DFT results

Q: What does r2SCAN give for Cd incorporated on the N sublattice in hexagonal TaN (space group P6̄2m) (chemical potentials bounded by the elemental phases or spontaneous vacancy formation, competing compounds not considered) (remark: not checked against measurements; may not be converged with the cell's size)?
A: The solution energy of Cd under Ta-rich conditions, relative to bulk Cd is 9.30 eV and the solution energy of Cd under N-rich conditions, relative to bulk Cd is 12.00 eV.

Q: What does RPBE on rescaled r²SCAN geometries give for Cl in an interstitial position in cubic TiC (space group Fm3̄m) (lowest-energy site, Cl referenced to gas-phase Cl₂) (remark: not checked against measurements; the lowest interstitial has a host atom off its site, which may take a high barrier to reach)?
A: The heat of solution without zero-point correction is 3.89 eV and the zero-point-corrected dissolution energy (zero-point term from r²SCAN) is 3.94 eV.

Q: What does optB86b-vdW on r²SCAN geometries give for Re incorporated on the Ir sublattice in tetragonal IrO₂ (space group P4₂/mnm) (remark: not checked against measurements)?
A: The solution energy of Re relative to bulk Re and bulk Ir is -1.74 eV.

Task: estimate the PBEsol on r²SCAN geometries result for Si in an interstitial position in cubic ZrC (space group Fm3̄m) (remark: not checked against measurements).
Answer: heat of solution of Si from bulk silicon 4.81 eV

Task: estimate the r²SCAN on r²SCAN+rVV10 geometries result for one triplet O2 molecule in a-MgAl₂O₄ (energetically preferred site in one glass model, centered 2.29 Å from the nearest atom of the unperturbed network, closest approach O–Mg at 2.24 Å) (remark: not checked against measurements; a learned potential made the glass; bonds of the glass change; the search can miss sites where the gas takes an electron or reacts).
Answer: solution energy E_sol (gas-phase reference, negative = bound) 0.59 eV

Task: estimate the RPBE on r²SCAN geometries result for Ge in an interstitial position in tetragonal Ti₂CN (space group I4₁/amd) (alloy with an ordered atomic arrangement) (remark: not checked against measurements; it pushes an atom of N off its site).
Answer: heat of solution of Ge from bulk germanium 8.38 eV

Q: What does HSE06 on r²SCAN geometries give for an extra Mg atom in amorphous CaMgSi2O6 (charge 0, mean over cells' lowest sites) (remark: not checked against measurements; a learned potential made the glass)?
A: The E_sol vs. isolated Mg atom is -1.63 eV.

Task: estimate the RPBE on r²SCAN geometries result for Ir on Si's site in TiSi2 (space group Cmcm) (the lowest of the inequivalent sites) (remark: not checked against measurements).
Answer: solution energy of Ir relative to bulk Ir and bulk Si -0.60 eV